CH3CHOH* on PF3-precovered Ru(0001), 2.9 PF3 nm⁻² (lateral cell area: 1.02 nm²) was studied in RPBE//rev-vdW-DF2 (remark: the same calculation in rev-vdW-DF2 missed its lab check on clean surfaces), where its formation energy w.r.t. CH4(g) + H2O(g) + H2(g) equals 2.52 eV and its weakening of adsorption relative to the clean surface (positive if weaker) equals 0.05 eV. Within DFT (r2SCAN), an extra hydrogen atom in an interstitial position near the SiO2/SiC(11-20) boundary (4H polytype) (4.3 Å into the amorphous SiO2 from interface 1, bonded to 1 O at charge +1, bonded to 1 Si at charge -1, Fermi level at the VBM of 4H-SiC, against H2 molecules) (remark: one site in one model; its rebonding leaves an atom further out short of a bond; the H stays a proton, with its electrons on the stack's own atoms; not checked against measurements) is found to have a defect formation energy in charge state 0 of 1.85 eV. Within rev-vdW-DF2, COOH on Rh(111) with 2.5 Me-amd nm⁻² preadsorbed (1.57 nm² cell, Me-amd: N,N'-dimethylacetamidinate) (remark: this method missed its lab check on clean surfaces) is found to have a formation energy w.r.t. H2O(g) + CH4(g) + H2(g) of 0.88 eV.